First-principles data

decomposition of surface-bound CH3CH(CH3)OH to surface-bound CH3C(CH3)OH and H on Mo(110) with 1.8 coadsorbed CH2CHCHCH2 per nm², surface cell area 1.12 nm² by RPBE//rev-vdW-DF2 (remark: the layer has a lower arrangement that the search missed; the reactant is unbound in this method, so this means little) -> reaction barrier measured from the adsorbed reactant 1.15 eV
the reaction CHCHO* → CHCO* + H* on Rh(100) by optB88-vdW//rev-vdW-DF2 (remark: the same calculation in rev-vdW-DF2 missed its lab check) -> reaction barrier measured from the adsorbed reactant 0.72 eV
adsorbed CH3CH(CH3)OH → adsorbed CH3C(CH3)OH + adsorbed H on Ir(111) bearing 2.5 Me-amd ligands per nm², 1.61 nm² cell, Me-amd: N,N'-dimethylacetamidinate by optB88-vdW//rev-vdW-DF2 (remark: the same calculation in rev-vdW-DF2 missed its lab check on clean surfaces' barriers) -> reaction barrier measured from the adsorbed reactant 1.10 eV
reaction chd* → cyclo[CH2CHCHCHCHCH]* + H* on Ru(0001) precovered with 11.8 H per nm², 1.02 nm² cell, chd: 1,3-cyclohexadiene by optB88-vdW//rev-vdW-DF2 (remark: the same calculation in rev-vdW-DF2 missed its lab check on clean surfaces' barriers) -> reaction barrier measured from the adsorbed reactant 0.37 eV, coverage-induced shift of the transition-state energy from its clean-surface value, both relative to the gas phase 0.95 eV